Simulation summary

Crystal, Symmetry, System, Functional, Remark, Result
GaAl7N8, Cm, "vanadium atom occupying an aluminum lattice site, ordered alloy, Wyckoff position 4b coordinated by 4 N atoms at 1.89 Å on average, in the growth limit that minimizes the defect formation energy, with V and Al chemical potentials of -1.41 and -1.96 eV referenced to the pure elements", r2SCAN with HSE06 band edges, not checked against measurements, formation energy with Fermi level at valence band top (charge +2) -2.74 eV; formation energy with Fermi level at valence band top (charge +1) -1.04 eV; formation energy with Fermi level at valence band top (charge 0) 1.52 eV; formation energy with Fermi level at valence band top (charge -1) 6.30 eV; formation energy with Fermi level at valence band top (charge -2) 11.98 eV; formation energy with Fermi level in mid gap 1.52 eV
Al7BN8, Cm, "bismuth atom occupying a boron lattice site (Bi_{B}), ordered alloy, at the chemical-potential limit that minimizes the defect formation energy, μ_Bi = 0 eV and μ_B = -1.72 eV referenced to the elements", r2SCAN with HSE06 band edges, the host itself is unstable; the chemical potentials are unsure; not converged with the cell's size; not checked against measurements, formation energy with Fermi level at valence band top (charge +2) -1.21 eV; formation energy with Fermi level at valence band top (charge +1) 0.18 eV; formation energy with Fermi level at valence band top (charge 0) 2.18 eV; formation energy with Fermi level at valence band top (charge -1) 6.54 eV; formation energy with Fermi level at valence band top (charge -2) 10.83 eV; formation energy with Fermi level in mid gap 2.18 eV
hawleyite (CdS), -, "iodine atom occupying a sulfur lattice site (I_{S}), best-case growth conditions for incorporation, μ_I = -1.09 eV and μ_S = -1.61 eV with the elemental standard states as zero", r2SCAN with HSE06 band edges + a hydrogenic model with r2SCAN's band mass, not converged with the cell's size; not checked against measurements, formation energy with Fermi level at valence band top (charge 0) 0.67 eV
2H-MoTe2, -, "fluorine atom occupying a tellurium lattice site (F_{Te}), best-case growth conditions for incorporation, μ_F = -3.42 eV and μ_Te = -0.35 eV with the elemental standard states as zero", r2SCAN+rVV10 with HSE06 band edges, not checked against measurements, formation energy with Fermi level at valence band top (charge +1) 1.18 eV; formation energy with Fermi level at valence band top (charge 0) 1.97 eV; formation energy with Fermi level at valence band top (charge -1) 3.29 eV; formation energy with Fermi level in mid gap 1.77 eV
ZrSiO4, I41/amd, "chlorine in an interstitial position (Cl_{i}), growth conditions chosen to minimise the dopant's formation energy, Cl chemical potential -1.2 eV referenced to the element", r2SCAN with HSE06 band edges, a lower state may be missing; an unsure finite-size correction; not checked against measurements, formation energy with Fermi level at valence band top (charge +4) 0.95 eV; formation energy with Fermi level at valence band top (charge +3) 1.50 eV
As2Se3, C2/m, "cadmium atom occupying an arsenic lattice site (Cd_{As}), 4i Wyckoff site, 6 Se neighbours, mean distance 2.68 Å, most favourable growth conditions, Δμ_Cd = -1.45 eV and Δμ_As = -0.31 eV relative to the elemental phases", r2SCAN+rVV10 with HSE06 band edges, not checked against measurements, formation energy with Fermi level at valence band top (charge -1) 0.74 eV; formation energy with Fermi level in mid gap 0.21 eV
MgZn7Se8, F-43m, "gadolinium atom occupying a magnesium lattice site (Gd_{Mg}), ordered alloy, Δμ_Gd = 0 eV and Δμ_Mg = 0 eV relative to the elemental phases", r2SCAN with HSE06 band edges + a hydrogenic model with r2SCAN's band mass, the guest's 4f shell is frozen; not checked against measurements, formation energy with Fermi level at valence band top (charge 0) 0.57 eV
InAl3As4, P-43m, "zirconium atom occupying an aluminum lattice site (Zr_{Al}), ordered alloy, at the chemical-potential limit that minimizes the defect formation energy, μ_Zr = -1.89 eV and μ_Al = -0.47 eV referenced to the elements", r2SCAN with HSE06 band edges, not checked against measurements, formation energy with Fermi level at valence band top (charge +1) 0.96 eV; formation energy with Fermi level at valence band top (charge -1) 4.51 eV; formation energy with Fermi level at valence band top (charge -2) 7.09 eV; formation energy with Fermi level in mid gap 2.04 eV
α-BeO, -, "carbon in an interstitial position (C_{i}), using elemental reference phases for the atomic chemical potentials", HSE06, a lower state may be missing; not checked against measurements, formation energy with Fermi level at valence band top (charge +4) -2.03 eV; formation energy with Fermi level at valence band top (charge +2) 1.74 eV; formation energy with Fermi level at valence band top (charge +1) 5.14 eV; formation energy with Fermi level at valence band top (charge -1) 14.71 eV; formation energy with Fermi level at valence band top (charge -2) 21.20 eV
MgZnO2, Pmc21, "copper in an interstitial position (Cu_{i}), ordered alloy, under the most favorable growth conditions for the defect, Δμ_Cu = 0 eV relative to the elemental phase", r2SCAN with HSE06 band edges, a lower state may be missing; not checked against measurements, formation energy with Fermi level at valence band top (charge +1) 0.19 eV; formation energy with Fermi level in mid gap 2.13 eV
rhombohedral Bi2Se3, R-3m, "Ca on Bi's site, in the growth that favours it most, with chemical potentials relative to the elements of -4.65 eV for Ca and -1.09 eV for Bi", r2SCAN+rVV10 with HSE06 band edges + a hydrogenic model with r2SCAN's band mass, not checked against measurements, formation energy with Fermi level at valence band top (charge 0) 0.73 eV
MgZn3Se4, P-43m, "aluminum in an interstitial position (Al_{i}), ordered alloy, under the most favorable growth conditions for the defect, Δμ_Al = -0.07 eV relative to the elemental phase", r2SCAN with HSE06 band edges, a lower state may be missing; the guest may have taken a host atom's site; not checked against measurements, formation energy with Fermi level at valence band top (charge +1) 0.88 eV
tellurobismuthite (Bi2Te3), -, "rhodium atom occupying a bismuth lattice site (Rh_{Bi}), best-case growth conditions for incorporation, μ_Rh = -0.8 eV and μ_Bi = -0.2 eV with the elemental standard states as zero", r2SCAN+rVV10 with HSE06 band edges, not checked against measurements, formation energy with Fermi level at valence band top (charge 0) 1.06 eV; formation energy with Fermi level in mid gap 1.06 eV
orthorhombic YF3, -, "hydrogen atom occupying a fluorine lattice site (H_{F}), on the 8d site with 3 Y + 8 F neighbours at a mean 2.55 Å, in the growth that favours it most, with chemical potentials relative to the elements of -0.71 eV for H and -5.66 eV for F", r2SCAN with HSE06 band edges, an unsure finite-size correction; not checked against measurements, formation energy with Fermi level at valence band top (charge -3) 28.77 eV; formation energy with Fermi level at valence band top (charge -4) 38.68 eV
rocksalt PbSe, -, "silver atom occupying a lead lattice site (Ag_{Pb}), best-case growth conditions for incorporation, μ_Ag = -0.16 eV and μ_Pb = -1.29 eV with the elemental standard states as zero", r2SCAN+rVV10 with HSE06 band edges, not checked against measurements, formation energy with Fermi level at valence band top (charge -1) 0.40 eV; formation energy with Fermi level in mid gap 0.04 eV
normal spinel MgAl2O4, -, "titanium in an interstitial position (Ti_{i}), growth conditions chosen to minimise the dopant's formation energy, Ti chemical potential -0.44 eV referenced to the element", r2SCAN with HSE06 band edges, a lower state may be missing; not checked against measurements, formation energy with Fermi level at valence band top (charge +2) -3.67 eV; formation energy with Fermi level at valence band top (charge +1) 2.52 eV; formation energy with Fermi level at valence band top (charge 0) 9.44 eV; formation energy with Fermi level at valence band top (charge -1) 16.87 eV; formation energy with Fermi level at valence band top (charge -2) 24.02 eV; formation energy with Fermi level at valence band top (charge -3) 31.93 eV